CaF2-type CoSi$_2$, vacancy-assisted diffusion of substitutional Zn on Co sites, path: the lowest for long-range travel | RPBE (remark: not checked against measurements) | migration barrier 2.64 eV | migration volume (positive if pressure raises the barrier) 6.9 Å³ | slope of the migration barrier with tensile biaxial strain in the (001) plane (minimum over orientations) -104 meV/% | slope of the migration barrier with tensile biaxial strain in the (001) plane (maximum over orientations) -1 meV/% | slope of the migration barrier with tensile strain under uniaxial stress along [100] (minimum over orientations) -51 meV/% | slope of the migration barrier with tensile strain under uniaxial stress along [100] (maximum over orientations) 13 meV/%
a regular Zn-O bond near the interface of amorphous Al2O3 on amorphous InGaZn4O7, 0.2 Å into the amorphous Al2O3 from interface 1, total charge 0, reaction: Zn-O + H2O → Zn-OH + H-O | HISS + transition-state theory with a kT/h prefactor (remark: one path at one site in one model; not checked against measurements) | log10 of the zero-point-corrected forward rate per second (at 125 °C) -4.5 | log10 of the zero-point-corrected forward rate per second (at 400 °C) 2.8 | log10 of the zero-point-corrected reverse rate per second (at 125 °C) -2.5 | log10 of the zero-point-corrected reverse rate per second (at 400 °C) 4.0
CH$_3$CH(CH$_3$)NCHCNC(CH$_2$)CH$_2$/Ni(111) | r2SCAN+rVV10//rev-vdW-DF2 (remark: the same calculation in rev-vdW-DF2 missed its lab check; its magnetic state may differ from rev-vdW-DF2's) | formation energy (against CH4(g), NH3(g) and H2(g)) 8.19 eV
gas-phase oxidative addition RhCp(CO) + H2O → RhHCp(OH)(CO) | transition-state theory with Eckart tunneling on ωB97M-V//ωB97X-D3(BJ) (remark: this method missed its lab check on rates; may be far slower at low pressure) | log10 of the rate constant in cm³ molecule⁻¹ s⁻¹ (100 °C, high-pressure limit) -16.9 | log10 of the rate constant in cm³ molecule⁻¹ s⁻¹ (200 °C, high-pressure limit) -16.3 | log10 of the rate constant in cm³ molecule⁻¹ s⁻¹ (300 °C, high-pressure limit) -15.8 | log10 of the rate constant in cm³ molecule⁻¹ s⁻¹ (400 °C, high-pressure limit) -15.4
Ag on B's site in free-standing monolayer h-BN | r2SCAN+rVV10 (remark: the conduction band edge is a weakly bound state; such values missed their lab check) | transition level below conduction band (0/-1) 2.40 eV | transition level below conduction band (-1/-2) -0.13 eV
interstitial H in amorphous InGaZnO4 of low density (5.53 g/cm³) | HSE06 hybrid DFT (remark: a learned potential made the glass; the activation energy is too high, to judge by measurements) | standard deviation over samples of the long-range migration barrier from the deepest site (charge +1) 0.12 eV
gas-phase reaction MoO2(iPr-amd)2 → MoO(iPr-amd)2 + O, iPr-amd: N,N'-diisopropylacetamidinato | a collision-limit estimate on PBE0-D3(BJ) (remark: not checked against measurements; the functionals disagree widely) | log10 of an upper bound on the high-pressure rate constant in s⁻¹ (200 °C) -38.4 | log10 of an upper bound on the high-pressure rate constant in s⁻¹ (300 °C) -28.6 | log10 of an upper bound on the high-pressure rate constant in s⁻¹ (400 °C) -21.7
bare TiN(100), surface Ti atom (bonded to 5 N, and to F of the adsorbate; 0.2 Å above the adsorbate-free surface's top heavy atom) beside the adsorbed product of the step MoF6 → MoF5* + F*, coverage 0.86 per nm² | r2SCAN ΔSCF on r2SCAN+rVV10 geometries (remark: its lab check passed, but had no case like this; the program warned about the relaxation's electronic state; may be in another magnetic state; its calibration, in a metal, may not carry over; the product may have lower forms; may include a change of magnetic state) | core-level Ti 2p3/2 binding energy (from the Fermi level, calibrated to one measured line) 454.48 eV
hydrolysis of the Si–N bond in the silicon nitride cluster model Si(OH)$_3$-NHSiF$_3$ by water in aqueous solution, model with 3 extra explicit waters, reacting associatively in pure water | ωB97M-V/SMD//B3LYP-D4 (remark: this method missed its lab check; ωB97M-V's Si-N barriers are far below those from measured etch rates) | gas-phase electronic part of the Gibbs energy barrier at 25 °C 19.7 kJ/mol | continuum solvation part of the Gibbs energy barrier at 25 °C 5.9 kJ/mol | zero-point part of the Gibbs energy barrier at 25 °C 8.4 kJ/mol | thermal enthalpy part of the Gibbs energy barrier at 25 °C -6.2 kJ/mol | entropic (-TΔS) part of the Gibbs energy barrier at 25 °C 59.0 kJ/mol
monoclinic HfO$_2$ in P2$_1$/c, Nb$_{\mathrm{Hf}}$–N$_{\mathrm{i}}$ pair, charge +2, C1 symmetry, local vibrational mode: the only one | PBEsol at r2SCAN's lattice (remark: its lab check passed, but had no case like this) | harmonic wavenumber 898 cm-1
O2 adsorbed on Ru(0001) precovered with 2.0 tmm per nm², 1.02 nm² cell, tmm: trimethylenemethane | rev-vdW-DF2 (remark: an adsorbed state may be short-lived; it may split as it lands) | net Bader charge on the adsorbate -0.97 e | work function change on adsorption 0.26 eV | highest harmonic wavenumber of the adsorbate 528 cm-1
the intermediate in the aqueous cleavage of the Si-N bond of Si(NH2)3-N(SiH3)2 (a cluster model of silicon nitride) by HO2⁻ (keeping its O-O bond), 3 further explicit waters, etchant at 1 mol/L, associative path; at this point: adduct | B3LYP-D4/C-PCM | Si-N distance (bond to the leaving group) 1.797 Å | Si-O distance (new bond) 1.910 Å | angle between the new bond and the bond to the leaving group 89 degrees
reaction Mo(C6H6)2* + O* → Mo(cyclo[CCHCHCHCHCH])(C6H6)* + OH* on Mo(110) | optB88-vdW//rev-vdW-DF2 (remark: the same calculation in rev-vdW-DF2 missed its lab check) | activation barrier from the separately adsorbed reactants 1.40 eV
fluorine-terminated silicon (100) in the 2×1 reconstruction (one F at each end of every dimer), one impact of a neutral 15 eV Ar atom, incident along the normal, aimed at a point 0.1 Å from the highest Si atom, on a line that passes 0.59 Å from F 1.5 Å above the top and 0.10 Å from Si at the top, slab at 0 K, depths below the host's highest atom, negative above it | r2SCAN molecular dynamics (remark: one trajectory, not a mean) | gain in potential energy (at 1.3 fs) -0.01 eV | gain in potential energy (at 8.9 fs) 0.12 eV | gain in potential energy (at 16.7 fs) 1.61 eV | gain in potential energy (at 23.7 fs) 5.20 eV | gain in potential energy (at 25.8 fs) 5.45 eV | gain in potential energy (at 40.1 fs) 2.30 eV
ZnF2(110), reaction Zn(NH3)2* + 2 F* → Zn vacancy + ZnF2(NH3)2(g) at a top Zn atom (originally bonded to 5 F), 1.65 nm² cell | ωB97M-V//r2SCAN+rVV10 (remark: not checked against measurements; a state may be metastable) | desorption energy of the etch product 3.96 eV
an isolated pair of neutral Al and Br atoms, lowest electronic state found, head-on collision, by centre-of-mass energy | scalar-relativistic Hartree-Fock (remark: not checked against measurements) | distance of closest approach (at 1 eV) 1.726 Å | distance of closest approach (at 3 eV) 1.653 Å | distance of closest approach (at 10 eV) 1.493 Å | distance of closest approach (at 30 eV) 1.269 Å | distance of closest approach (at 100 eV) 0.961 Å | distance of closest approach (at 300 eV) 0.711 Å
dissociation of InCl(NH$_2$)$_2$ into In(NH$_2$)$_2$ and Cl in the gas phase | PBE0-D3(BJ)//ωB97X-D3(BJ) (remark: not checked against measurements) | bond dissociation energy at 0 K 3.98 eV
amorphous InGaZnO_x (In/Ga/Zn molar ratio 4/1/1), O atom (of a hydroxyl; neighbours In at 2.22 Å (which has 6 O), In at 2.28 Å (5 O), In at 2.30 Å (5 O); H at 1.007 Å; 1.01 Å from the defect) at interstitial H (charge +1; as a hydroxyl; nearest metals In at 2.7 Å, Ga at 2.7 Å, In at 2.7 Å, In at 2.8 Å and In at 2.9 Å), 1 eV broadening applied, energy calibrant: measured ZnO peak | r2SCAN with a full core hole (remark: such values missed their lab check; a learned potential made the glass) | onset of the O K-edge absorption (where the cross-section reaches 0.25 Mb) 533.19 eV | centroid of the O K-edge absorption (over 528 to 548 eV) 539.38 eV | peak energy of the O K-edge absorption (1st of 2 peaks) 534.5 eV | peak energy of the O K-edge absorption (2nd of 2 peaks) 538.9 eV
wurtzite AlN in P63mc, interstitial O, charge -1, spin 1/2, about Cs symmetry, nucleus: Al with 4 N at 1.77 to 1.91 Å, 1.77 Å from the atom with the most spin | PBEsol on HSE06 geometries (remark: this charge is never the stable one; the sign means little, as η is near 1) | quadrupole coupling eQVzz/h of ²⁷Al 8.52 MHz
CH$_2$CHC adsorbed on NiSi(111) exposing both Ni and Si atoms | rev-vdW-DF2 (remark: this method missed its lab check) | formation energy (against CH4(g) and H2(g)) 2.93 eV
process ZrCl$_3$(OCH$_2$CF$_3$)(g) + e⁻ → ZrCl$_2$(OCH$_2$CF$_3$)(g) + Cl⁺(g) + 2e⁻ | ωB97M-V//ωB97X-D3(BJ) (remark: not checked against measurements) | thermochemical threshold energy at 0 K 17.93 eV
gas-phase ion-pair formation e⁻ + NiMe → Ni⁺ + CH3⁻ + e⁻ | CCSD(T)//ωB97X-D3(BJ) (remark: not checked against measurements) | thermochemical threshold energy at 0 K 10.14 eV
an O vacancy near the interface of amorphous Al2O3 on amorphous InGaZnO4, 2.5 Å into the amorphous InGaZnO4 from interface 2 | r2SCAN meta-GGA (remark: one site in one model; a metastable level in HSE06; the glass itself may hold the carrier; a nearby site is lower; a lower state of another sort isn't counted; the same calculation in HSE06 missed its lab check) | transition level above valence band of amorphous InGaZnO4 (+1/0) 0.54 eV
a single Ru adatom on bare MgO(100) | r2SCAN+rVV10 | distance to the nearest O atom (at the easiest hop's saddle) 2.50 Å | height above the clean surface's outermost atom (at the easiest hop's saddle) 2.09 Å | Bader charge (at the easiest hop's saddle) -0.14 e | magnitude of its Hirshfeld spin moment (at the easiest hop's saddle) 3.60 μB
monoclinic (P21/c) HfO2 with Al on 12.5% of the cation sites and Ta on 12.5% of the cation sites, stress-free, one quasi-random Hf24Al4Ta4O64 cell | r2SCAN meta-GGA (remark: not checked against measurements) | mean optical permittivity 4.55
one N atom replacing one O atom in amorphous In-Ga-Zn oxide (In:Ga:Zn atomic ratio 2:1:1), O site originally coordinated by Zn (1.97 Å) and three In (2.16, 2.18 and 2.26 Å) | r2SCAN meta-GGA (remark: a learned potential made the glass; not checked against measurements, and a related check on crystals missed; a single hole may be bound too weakly; one site in one model) | transition level below conduction band (+1/0) 1.01 eV | transition level below conduction band (0/-1) 0.62 eV | transition level above valence band (+1/0) 0.31 eV | transition level above valence band (0/-1) 0.70 eV
amorphous InGaZnO_x (In/Ga/Zn molar ratio 2/1/2), In atom (neighbours O at 2.05, 2.11, 2.16 and 2.19 Å; H at 1.87 Å; nearest metal Zn at 3.07 Å; 1.87 Å from the defect) at an O vacancy holding two H (charge 0; as two H on metals; the missing O was bonded to 3 In and 1 Ga; nearest metals Ga at 1.9 Å, In at 2.3 Å, In at 2.6 Å, In at 2.6 Å and Ga at 3.3 Å) | LAK on r2SCAN geometries (remark: such values missed their lab check, which had only other elements; a learned potential made the glass) | quadrupole coupling C_Q of ¹¹⁵In 227 MHz | field-gradient asymmetry η 0.56
the gas-phase reaction HfCp2Cl2 + cyclo[CH2SiH2CH2SiH2] → Hf(CH2SiH2CH2SiH2Cl)Cp2Cl, second reactant: a molecular model of a carbosilane ring of two Si; surface modeled: a low-k organosilicate | PBE0-D3(BJ)//ωB97X-D3(BJ) (remark: not checked against measurements; another of the model's groups binds in the highest saddle, which may lie too low) | activation enthalpy at 298 K (from separated reactants, singlet path) 154.3 kJ/mol
isolated neutral Al–Rb atom pair, lowest electronic state found, relative to the separated-atom limit | scalar-relativistic ωB97M-V (remark: not checked against measurements) | interaction energy (1.1 Å apart) 73.96 eV | interaction energy (1.2 Å apart) 51.84 eV | interaction energy (1.3 Å apart) 36.24 eV | interaction energy (1.4 Å apart) 25.41 eV | interaction energy (1.5 Å apart) 17.97 eV | interaction energy (1.6 Å apart) 12.85 eV
gas-phase protolysis Pt(MeCp)(CH3)3 + HN(CH3)2 → Pt(N(CH3)2)(MeCp)(CH3)2 + CH4 | transition-state theory with Eckart tunneling on ωB97M-V//ωB97X-D3(BJ) (remark: this method missed its lab check on rates) | log10 of the rate constant in cm³ molecule⁻¹ s⁻¹ (100 °C, high-pressure limit) -41.6 | log10 of the rate constant in cm³ molecule⁻¹ s⁻¹ (200 °C, high-pressure limit) -36.2 | log10 of the rate constant in cm³ molecule⁻¹ s⁻¹ (300 °C, high-pressure limit) -32.6 | log10 of the rate constant in cm³ molecule⁻¹ s⁻¹ (400 °C, high-pressure limit) -29.9
O-deficient orthorhombic Pca2_1 ZrO$_2$ with uncompensated vacancies on 3.12% of the O sites, (111)-oriented film, 0% biaxial strain, Zr$_{32}$O$_{62}$ supercell | DFT-LDA (remark: not checked against measurements) | lattice constant a 5.210 Å | lattice constant b 5.017 Å | lattice constant c 5.008 Å
the reaction CCCHCH(O)O* → CHCC* + HCOO* on W(110) | optB88-vdW//rev-vdW-DF2 (remark: the same calculation in rev-vdW-DF2 missed its lab check) | activation barrier from the adsorbed reactant 1.19 eV